Calculated properties

Task: estimate the DFT (PBE) result for hexagonal Na2PdTe (space group P6_3/mmc, No. 194).
Answer: E_f -0.56 eV atom⁻¹

Q: What does DFT (PBEsol) give for trigonal Rh3CuGa2 (space group P-3m1, No. 164)?
A: The E_f is -0.53 eV atom⁻¹.

Q: What does DFT (r2SCAN) give for NaMnV2S6 (space group C2/m)?
A: The E_f is -1.09 eV atom⁻¹.

Task: estimate the r2SCAN+U result for orthorhombic Cs3V2F9 (space group Ama2, No. 40).
Answer: E_f -3.17 eV atom⁻¹

Q: What does r2SCAN+U give for tetragonal Ba2TiMoO6 (space group I4/mmm, No. 139)?
A: The E_f is -3.02 eV atom⁻¹.

Experiment gives Li2SO4·H2O (P21) a formation enthalpy of -1736 kJ/mol for Li2SO4(H2O) (298.15 K).
Task: estimate the r2SCAN+rVV10 result for monoclinic Li2SO4·H2O (space group P2_1, No. 4).
Answer: E_f -1.78 eV atom⁻¹

Q: What does DFT (PBE) give for tetragonal CrHS2 (space group I4_1md, No. 109)?
A: The E_f is -0.46 eV atom⁻¹.

Task: estimate the r2SCAN+U result for cubic NaFeO3 (space group Pm-3m, No. 221).
Answer: E_f -1.23 eV atom⁻¹

Task: estimate the optB86b-vdW result for rhombohedral Si2H3ClF4 (space group R3m, No. 160).
Answer: E_f -1.75 eV atom⁻¹

Q: What does r2SCAN+U give for triclinic Li2Mn3F12 (space group P-1, No. 2)?
A: The E_f is -2.79 eV atom⁻¹.

Task: estimate the DFT (r2SCAN) result for orthorhombic PbVO(BO3) (space group Pnma, No. 62).
Answer: E_f -2.28 eV atom⁻¹

Task: estimate the DFT (PBE) result for rhombohedral MgTiB2H2 (space group R3m, No. 160).
Answer: E_f -0.42 eV atom⁻¹

Task: estimate the r2SCAN+U result for monoclinic SrCa3MnO5 (space group Cm, No. 8).
Answer: E_f -2.94 eV atom⁻¹

Task: estimate the r2SCAN+rVV10 result for trigonal barium hydride nitride (space group P-3m1, No. 164).
Answer: E_f -0.73 eV atom⁻¹

Q: What does DFT (PBE) give for tetragonal Ta5B3 (space group I4/mcm, No. 140)?
A: The E_f is -0.53 eV atom⁻¹.

Task: estimate the r2SCAN+rVV10 result for orthorhombic NiMn2P3O9F3 (space group Cmc2_1, No. 36).
Answer: E_f -2.37 eV atom⁻¹